Simulation summary

formula; space group; system; method; remark; smallest-magnitude principal value of the ²⁹Si hyperfine tensor [MHz]; ²⁹Si principal hyperfine coupling constant (intermediate in magnitude) [MHz]; ²⁹Si principal hyperfine coupling constant of largest magnitude [MHz]
alpha-quartz SiO2; P3221; interstitial O next to interstitial O, charge +1, spin 1/2, about C2 symmetry, nucleus: Si with 4 O at 1.59 to 1.64 Å, 2.82 Å from the atom with the most spin, mean of 2 alike; HSE06; the isotropic part lacks core polarization; -0.62; -0.69; -2.54
4H-carborundum; P63mc, hexagonal; boron–hydrogen complex (B_Si–H_i), 4H polytype, charge -1, spin 1/2, on the hexagonal site of Si, about C3v symmetry, nucleus: Si with 4 C at 1.87 to 1.91 Å, 2.55 Å from the atom with the most spin, mean of 3 alike; HSE06; the isotropic part lacks core polarization; -24.4; -25.1; -30.5
zinc-blende SiGe; F-43m; interstitial B, an ordered alloy, charge 0, spin 1/2, about Cs symmetry, nucleus: Si with 4 Ge at 2.32 to 2.41 Å, 2.32 Å from the atom with the most spin, mean of 2 alike; HSE06; "this charge is never the stable one; the isotropic part lacks core polarization"; -18.0; -19.4; -24.4
diamond cubic Si; Fd-3m; C on Si's site next to Zn on Si's site, charge 0, spin 1, about C3v symmetry, nucleus: Si with 4 Si at 2.35 to 2.37 Å, 2.35 Å from the atom with the most spin, mean of 3 alike; HSE06; the isotropic part lacks core polarization; 2.87; 4.15; 5.14
beta-trisilicon tetranitride; P63/m, hexagonal; antisite silicon on the nitrogen sublattice (Si_N), charge +2, spin 1/2, on the N site with 3 Si at a mean 1.73 Å, about C1 symmetry, nucleus: Si with 4 N at 1.71 to 1.87 Å, 2.91 Å from the atom with the most spin; HSE06; the isotropic part lacks core polarization; -10.0; -10.6; -13.3
sinoite (disilicon dinitride oxide); -; copper incorporated on the silicon sublattice (Cu_Si), charge 0, spin 3/2, about C1 symmetry, nucleus: Si with 1 O at 1.62 Å and 3 N at 1.71 to 1.73 Å, 3.16 Å from the atom with the most spin; HSE06; the isotropic part lacks core polarization; 6.23; 7.13; 7.40